Calculated properties

crystal; case; functional; remark; result
gaseous fluorotrimethylsilane (SiMe3F); Si atom (bonded to F and 3 C), isolated molecule; PBEsol ΔSCF on r2SCAN+rVV10 geometries; -; "EB(Si 2p3/2) (E_vac = 0, calibrated to one experimental line) 107.02 eV; XPS chemical shift of Si 2p3/2 vs. Si bonded to 4 H in SiH4(g) -0.08 eV"
bare CoSi2(111), ending in a Si-Co-Si trilayer; "surface Si atom (bonded to 3 Co and Si, and to N of the adsorbate; 0.3 Å above the adsorbate-free surface's top heavy atom; one of 2 alike) beside reacted Ta(NMe2)5 (split into C8H24N4Ta (on Co and Si) and C2H6N (on Si)), coverage 0.91 per nm²"; r2SCAN ΔSCF on r2SCAN+rVV10 geometries; "its lab check passed, but had no case like this; other products may be lower"; "Si 2p3/2 core-level binding energy relative to EF (calibrated against one experimental peak) 99.46 eV; Si 2p3/2 CLS relative to the substrate component 0.07 eV; Si 2p3/2 XPS shift due to initial-state effects, measured from the substrate's own peak 0.05 eV; final-state contribution to the Si 2p3/2 core-level shift relative to the substrate peak 0.02 eV"
bare TiN(100) surface; "Si atom (in C4H12NSi; bonded to N and 2 C, and to Ti of the surface) of the adsorbed product of the step SiMe2(NMe2)2 → SiMe2(NMe2)* + NMe2*, coverage 0.86 per nm²"; PBEsol ΔSCF on r2SCAN+rVV10 geometries; "its lab check passed, but had no case like this; the product may have lower forms; the hole is probably overscreened in this small cell"; Si 2p3/2 core-level binding energy relative to EF (calibrated against one experimental peak) 100.06 eV
bare Si(100) slab with p(2×2) dimer buckling; "surface Si atom (bonded to 3 Si, and to Si of the adsorbate; 0.3 Å below the adsorbate-free surface's top heavy atom) beside reacted SiMeCl3 (split into CH3Cl2Si (on Si) and Cl (on Si)), coverage 0.85 per nm²"; r2SCAN ΔSCF on r2SCAN+rVV10 geometries; "its lab check passed, but had no case like this; other products may be lower"; "Si 2p3/2 core ionization energy (relative to the vacuum level of the surface with no adsorbate, calibrated using one experimental peak) 104.41 eV; Si 2p3/2 CLS relative to the substrate component 0.16 eV; Si 2p3/2 XPS shift due to initial-state effects, measured from the substrate's own peak 0.06 eV; final-state contribution to the Si 2p3/2 core-level shift relative to the substrate peak 0.10 eV"
bare α-Al2O3(0001); "Si atom (in Cl3Si; bonded to 3 Cl, and to O of the surface) of reacted SiCl4 (split into Cl3Si (on Al and O) and Cl (on Al)), coverage 0.73 per nm²"; HSE06 ΔSCF on r2SCAN+rVV10 geometries; "its lab check passed, but had no case like this; other products may be lower"; Si 2p3/2 core ionization energy (relative to the vacuum level of the surface with no adsorbate, calibrated using one experimental peak) 108.97 eV
bare NiSi(010), in the setting Pnma, whose b is the shortest axis; "surface Si atom (bonded to 4 Ni and Si, and to Cl of the adsorbate; 0.1 Å above the adsorbate-free surface's top heavy atom; one of 3 alike) beside reacted InCl3 (split into In (on Ni) and 3 × Cl (on Si)), coverage 0.89 per nm²"; r2SCAN ΔSCF on r2SCAN+rVV10 geometries; "its lab check passed, but had no case like this; the thin slab distorts; the surface is metastable, as it has a lower form; other products may be lower"; "Si 2p3/2 core-level binding energy relative to EF (calibrated against one experimental peak) 99.93 eV; Si 2p3/2 CLS relative to the substrate component 0.37 eV; Si 2p3/2 XPS shift due to initial-state effects, measured from the substrate's own peak 0.27 eV; final-state contribution to the Si 2p3/2 core-level shift relative to the substrate peak 0.10 eV"
amorphous SiO2 with 4.1 OH groups/nm²; "Si atom (in H2ISi; bonded to 2 H and I, and to O of the surface) of the adsorbed product of the step O-H* + SiH2I2 → O-SiH2I* + HI, coverage 0.69 per nm²"; PBEsol ΔSCF on r2SCAN+rVV10 geometries; "its lab check passed, but had no case like this; one small patch, and a learned potential made the glass; the surface is metastable, as it has a lower form; the product may have lower forms"; "Si 2p3/2 core ionization energy (relative to the vacuum level of the surface with no adsorbate, calibrated using one experimental peak) 107.84 eV; Si 2p3/2 CLS relative to the substrate component -0.75 eV"
bare Rh(111); "Si atom (in SiH; bonded to H, and to 3 Rh of the surface) of reacted SiH4 (split into SiH (on Rh) and 3 × H (on Rh)), coverage 1.01 per nm²"; RPBE ΔSCF on r2SCAN+rVV10 geometries; "its lab check passed, but had no case like this; other products may be lower"; Si 2p3/2 core-level binding energy relative to EF (calibrated against one experimental peak) 99.17 eV
adsorbate-free β-Si3N4(10-10); "surface Si atom (bonded to 3 N, and to Cl of the adsorbate; 0.4 Å above the adsorbate-free surface's top heavy atom) beside reacted AlMe2Cl (split into CH3Al (on N), CH3 (on Si) and Cl (on Si)), coverage 0.76 per nm²"; PBEsol ΔSCF on r2SCAN+rVV10 geometries; "its lab check passed, but had no case like this; other products may be lower"; "Si 2p3/2 core ionization energy (relative to the vacuum level of the surface with no adsorbate, calibrated using one experimental peak) 108.18 eV; Si 2p3/2 CLS relative to the substrate component 0.91 eV"
bare GaN(10-10) surface; "Si atom (in C2H6ClSi; bonded to 2 C and Cl, and to N of the surface) of reacted SiMe3Cl (split into C2H6ClSi (on Ga and N) and CH3 (on Ga)), coverage 1.01 per nm²"; r2SCAN ΔSCF on r2SCAN+rVV10 geometries; "its lab check passed, but had no case like this; other products may be lower"; Si 2p3/2 core ionization energy (relative to the vacuum level of the surface with no adsorbate, calibrated using one experimental peak) 106.74 eV
Ru(0001) with a quarter monolayer of atomic oxygen adsorbed at hcp hollows in a (2×2) arrangement; Si atom (bonded to 3 H and Cl) of intact adsorbed SiH3Cl, coverage 0.99 per nm²; PBEsol ΔSCF on r2SCAN+rVV10 geometries; "its lab check passed, but had no case like this; at best metastable, as a reacted form is lower"; Si 2p3/2 core-level binding energy relative to EF (calibrated against one experimental peak) 101.19 eV
Cl/Si0.5Ge0.5(100)-(2×1) with two Cl per dimer, one on each atom; "surface Si atom (bonded to Cl and 3 Ge; 2.0 Å below the surface's top heavy atom)"; r2SCAN ΔSCF on r2SCAN+rVV10 geometries; one random arrangement of the alloy; "EB(Si 2p3/2) (E_vac = 0, calibrated to one experimental line) 106.12 eV; Si 2p3/2 CLS relative to the substrate component 0.81 eV; Si 2p3/2 XPS shift due to initial-state effects, measured from the substrate's own peak 0.63 eV; final-state contribution to the Si 2p3/2 core-level shift relative to the substrate peak 0.18 eV"
hydroxylated m-HfO2(-111) slab with 2.3 singly coordinated and 2.3 bridge-bonded OH groups per nm² of surface; Si atom (bonded to C and 3 Cl, and to O of the surface) of intact adsorbed Si(nPr)Cl3, coverage 0.76 per nm²; r2SCAN ΔSCF on r2SCAN+rVV10 geometries; "its lab check passed, but had no case like this; at best metastable, as a reacted form is lower"; Si 2p3/2 core ionization energy (relative to the vacuum level of the surface with no adsorbate, calibrated using one experimental peak) 107.99 eV
clean m-ZrO2(-111); "Si atom (in SiH3; bonded to 3 H, and to O of the surface) of reacted SiH4 (split into SiH3 (on O) and H (on Zr)), coverage 0.75 per nm²"; HSE06 ΔSCF on r2SCAN+rVV10 geometries; "its lab check passed, but had no case like this; other products may be lower"; Si 2p3/2 core ionization energy (relative to the vacuum level of the surface with no adsorbate, calibrated using one experimental peak) 105.76 eV